DFT results

* wurtzite GaN (space group P63mc), Fe on Ga's site next to Sn on Ga's site, charge 0, spin 2, about Cs symmetry, nucleus: Ga with 4 N at 1.92 to 1.96 Å, 3.08 Å from the atom with the most spin, mean of 2 alike: DD-PBE0 on HSE06 geometries (remark: the isotropic part lacks core polarization) Fermi contact term for ⁶⁹Ga 7.82 MHz, anisotropic part (A∥ − a_iso)/2 of the ⁶⁹Ga hyperfine interaction 0.71 MHz